r²SCAN run on gallium zinc oxide (amorphous, 1 Ga per 2 Zn), Zn atom (bonded to 4 O at 1.92 to 2.00 Å), non-defective cell, melt-quench realization 7 (remark: such values missed their lab check; a learned potential made the glass) finished: quadrupole coupling C_Q of ⁶⁷Zn = 27.1 MHz, field-gradient asymmetry η = 0.33
r²SCAN run on amorphous In-Zn oxide (In:Zn = 5:1), Zn atom (bonded to 4 O at 1.91 to 2.01 Å), defect-free, quenched sample 5 (remark: such values missed their lab check; a learned potential made the glass) finished: quadrupole coupling C_Q of ⁶⁷Zn = -20.2 MHz, field-gradient asymmetry η = 0.68
r²SCAN run on amorphous InGaZnO_x (In/Ga/Zn molar ratio 1/2/1), Zn atom (bonded to 4 O; 3.85 Å from the defect) at an O vacancy holding one H (charge -1; as H on metal; the missing O was bonded to 1 In, 1 Ga and 1 Zn; nearest metals Ga at 1.8 Å, Zn at 2.1 Å, In at 2.6 Å, Zn at 3.0 Å and Ga at 3.2 Å) (remark: such values missed their lab check; a learned potential made the glass; it may ionize in a larger cell; metals trap two of the electrons, and in HSE06 such forms are almost never as stable as charge +1) finished: quadrupole coupling C_Q of ⁶⁷Zn = 25.1 MHz, field-gradient asymmetry η = 0.23
r²SCAN run on gallium zinc oxide (amorphous, 2 Ga per 1 Zn), Zn atom (bonded to 4 O at 1.89 to 2.02 Å), non-defective cell, melt-quench realization 3 (remark: such values missed their lab check; a learned potential made the glass) finished: quadrupole coupling C_Q of ⁶⁷Zn = 18.0 MHz, field-gradient asymmetry η = 0.77
r²SCAN run on amorphous InGaZnO_x (In/Ga/Zn molar ratio 2/1/3), Zn atom (bonded to 4 O; 3.82 Å from the defect) at interstitial H (charge -1; as H on metal; nearest metals Ga at 1.6 Å, Zn at 1.9 Å, Zn at 3.1 Å, In at 3.2 Å and In at 3.3 Å) (remark: such values missed their lab check; a learned potential made the glass; usually not the lowest form at this charge; includes a lasting rearrangement of the glass) finished: quadrupole coupling C_Q of ⁶⁷Zn = 30.6 MHz, field-gradient asymmetry η = 0.44
LAK on r²SCAN geometries run on indium zinc oxide (amorphous, 1 In per 5 Zn), Zn atom (bonded to 4 O; to 3 O without the defect; 3.12 Å from the defect) at an O vacancy (charge +2; the missing O was bonded to 1 In and 2 Zn; nearest metals In at 2.1 Å, Zn at 2.3 Å, Zn at 2.4 Å, Zn at 3.1 Å and Zn at 3.1 Å) (remark: such values missed their lab check; a learned potential made the glass) finished: quadrupole coupling C_Q of ⁶⁷Zn = 38.3 MHz
HSE06 on r²SCAN geometries run on indium zinc oxide (amorphous, 2 In per 1 Zn), Zn atom (bonded to 4 O at 1.92 to 2.05 Å), non-defective cell, melt-quench realization 8 (remark: such values missed their lab check; a learned potential made the glass) finished: quadrupole coupling C_Q of ⁶⁷Zn = 25.0 MHz
HSE06 on r²SCAN geometries run on amorphous InGaZnO_x (In/Ga/Zn molar ratio 1/1/2), Zn atom (bonded to 4 O; 3.86 Å from the defect) at interstitial H (charge -1; as H on metal; nearest metals Ga at 1.7 Å, Zn at 2.2 Å, In at 2.2 Å, Zn at 2.8 Å and In at 3.1 Å) (remark: such values missed their lab check; a learned potential made the glass; usually not the lowest form at this charge) finished: quadrupole coupling C_Q of ⁶⁷Zn = 26.2 MHz
r²SCAN run on amorphous In-Ga-Zn oxide (In:Ga:Zn = 1:3:6), Zn atom (with a share of the trapped electrons; neighbours O at 2.02, 2.03 and 2.05 Å; nearest metal Zn at 2.43 Å; 2.4 Å from the defect) at an O vacancy (charge 0; the missing O was bonded to 1 Ga and 3 Zn; nearest metals Zn at 1.5 Å, Ga at 2.2 Å, Zn at 2.4 Å, Zn at 2.6 Å and Ga at 3.1 Å) (remark: such values missed their lab check; a learned potential made the glass; it may ionize in a larger cell) finished: quadrupole coupling C_Q of ⁶⁷Zn = 17.4 MHz, field-gradient asymmetry η = 0.79
HSE06 on r²SCAN geometries run on indium zinc oxide (amorphous, 1 In per 2 Zn), Zn atom (bonded to 4 O; 3.34 Å from the defect) at interstitial H (charge -1; as H on metal; nearest metals Zn at 1.7 Å, Zn at 2.0 Å, In at 2.0 Å, In at 2.8 Å and Zn at 3.3 Å) (remark: such values missed their lab check; a learned potential made the glass; it may ionize in a larger cell; usually not the lowest form at this charge) finished: quadrupole coupling C_Q of ⁶⁷Zn = 13.5 MHz
r²SCAN run on amorphous In-Ga-Zn oxide (In:Ga:Zn = 2:1:2), Zn atom (bonded to 4 O at 1.88 to 2.03 Å), defect-free, quenched sample 7 (remark: such values missed their lab check; a learned potential made the glass) finished: quadrupole coupling C_Q of ⁶⁷Zn = 18.6 MHz, field-gradient asymmetry η = 0.34
HSE06 on r²SCAN geometries run on indium zinc oxide (amorphous, 1 In per 3 Zn), Zn atom (bonded to 4 O at 1.96 to 2.03 Å), non-defective cell, melt-quench realization 7 (remark: such values missed their lab check; a learned potential made the glass) finished: quadrupole coupling C_Q of ⁶⁷Zn = -17.9 MHz